First-principles data

Within r2SCAN+SOC, a (010)-oriented surface of HgS2Sn (P-1) (10.4 Å slab) is found to have a DOS near EF (about ±0.2 eV) of 0.381 states/eV per atom.
Nb_Mo in AlB2-type molybdenum diboride (25% Nb doping) was studied in BEEF-vdW, where its DOS near EF (about ±0.4 eV) equals 0.459 states/eV per atom.
Within DFT-HSE06, Se_Sn in Cu2SnTe3 (Cm) (1/5 substitution) is found to have a DOS near EF (about ±0.4 eV) of 0.277 states/eV per atom.
Within DFT-HSE06, C_O (site 3 of 3) in calcium metavanadate (C2/m) (1/18 substitution) is found to have a substitution energy of 8.3 eV.
A (11-20)-oriented surface of Cd5SSeTe3 (R3m) (6.7 Å slab) was studied in DFT-HSE06, where its valence band maximum below the vacuum level equals 5.9 eV.
Within r2SCAN+rVV10, a (010)-oriented surface of CoCu5Ti6 (Cmm2) (6.5 Å slab) is found to have a DOS near EF (about ±0.2 eV) of 0.778 states/eV per atom.
Within DFT-PBEsol, the (11-20) surface of Y2BiTe (R-3m) (6.6 Å film) is found to have a DOS near EF (about ±0.2 eV) of 0.511 states/eV per atom.
Within DFT-HSE06, Mo substituting for Au in β-Ti3Au (Pm-3n) (12.5% Mo) is found to have a DOS near EF (about ±0.4 eV) of 0.789 states/eV per atom.